Computed values

Formula & Space group & System & Functional & Remark & Result \\
\hline
RuCp2 adsorbed on bare Nb(110) & - & associative (non-dissociative) adsorption at 0.81 nm⁻² & r2SCAN+rVV10 & this method missed its lab check; partly dissociated, with a bond stretched by over 18% & adsorption energy (negative if bound) -3.36 eV \\
cubic In$_{2}$O$_{3}$ & - & N$_\text{O}$–Zn$_\text{In}$ pair, charge +1, spin 1/2, on the In site with 6 O at a mean 2.19 Å, about C1 symmetry, nucleus: O with 4 In at 2.14 to 2.24 Å, 2.73 Å from the atom with the most spin & r2SCAN on HSE06 geometries & - & quadrupole coupling eQVzz/h of ¹⁷O 1.66 MHz; net spin on the atom (in its Voronoi cell) 0.036 electrons \\
gaseous MoBr(CO)2 & - & name: bromodicarbonylmolybdenum & G0W0@ωB97X-D3(BJ)//ωB97X-D3(BJ) & not checked against measurements; a ground state's spin is unsure & binding energy of occupied level 1 (counted from the highest, with levels of like energy grouped) 8.2 eV; binding energy of occupied level 2 (counted from the highest, with levels of like energy grouped) 9.0 eV; binding energy of occupied level 3 (counted from the highest, with levels of like energy grouped) 9.3 eV; binding energy of occupied level 4 (counted from the highest, with levels of like energy grouped) 9.6 eV; binding energy of occupied level 5 (counted from the highest, with levels of like energy grouped) 10.6 eV; binding energy of occupied level 6 (counted from the highest, with levels of like energy grouped) 11.1 eV \\
wurtzite AlN & P63mc & Ga on Al's site next to a vacancy of N, charge 0, spin 1/2, about C1 symmetry, nucleus: N with 4 Al at 1.87 to 1.89 Å, 4.44 Å from the atom with the most spin & r2SCAN on HSE06 geometries & in a test radical the isotropic part was over 25% off the all-electron value & isotropic ¹⁴N hyperfine coupling a 18.9 MHz; axial ¹⁴N hyperfine coupling b (A∥ = a + 2b) 1.90 MHz \\
BaO$_{3}$Ti & No. 99 & tetragonal perovskite, [101] uniaxial tensile stress, remaining stresses relaxed to zero & HSE06 on r2SCAN geometries & in r2SCAN the structure is unstable, or nearly so, even before it's strained; on a coarse k-mesh that may miss the band edges & band gap (at r2SCAN's highest stress) 4.69 eV \\
reaction TiF4* → TiF3* + F* on Al-terminated γ-TiAl(110) precovered with 3.7 CH3CH(CH2)CH3 per nm² & - & 1.37 nm² of surface per periodic cell & optB88-vdW//rev-vdW-DF2 & the same calculation in rev-vdW-DF2 missed its lab check on clean surfaces' barriers; the surface itself rearranges; may include a further rebuilding of the surface & activation barrier from the adsorbed reactant 0.86 eV; energy of the transition state less that on the clean surface, both relative to the gas 0.40 eV \\
TaBr5 adsorbed on Si-terminated TaSi2(10-12) precovered with 6.5 Br per nm² & - & 1.53 nm² cell & RPBE//rev-vdW-DF2 & the same calculation in rev-vdW-DF2 missed its lab check on clean surfaces; an adsorbed state may be short-lived; the clean surface was searched harder than the layer; it binds differently on the clean surface & change in adsorption energy from the clean surface (positive if weaker) 0.75 eV \\
(101)-oriented alpha-cristobalite SiO$_{2}$ with 4.9 Q3 Si-OH surface sites per nm² & - & band of the symmetric Si-C stretch of CH3 bonded to Si (mixed with the symmetric Si-O stretch of O bonded to two Si; one mode per cell) at the reacting site before the step O-SiMe3* + GaMe3 → O-GaMe2* + SiMe4 (earlier: SiMe3(NMe2) binds at O-H and loses NMe2 as HNMe2), cell covering 1.6 square nanometres & r2SCAN+rVV10 & - & mean length of the stretching bonds 1.860 Å; Cartesian force constant between the bond's two atoms (along the bond) 15.3 eV/Å² \\